Crystal & Case & Method & Remark & Isotropic component of the aluminum-27 hyperfine interaction [MHz] & ²⁷Al anisotropic hyperfine constant b (A∥ = a + 2b) [MHz] \\
\hline
w-aluminium nitride & magnesium-calcium pair (Mg$_{\mathrm{Al}}$–Ca$_{\mathrm{Al}}$), charge -1, spin 1/2, about Cs symmetry, nucleus: Al with 4 N at 1.88 to 1.90 Å, 3.22 Å from the atom with the most spin & HSE06 & the isotropic part lacks core polarization & 1.19 & 0.67 \\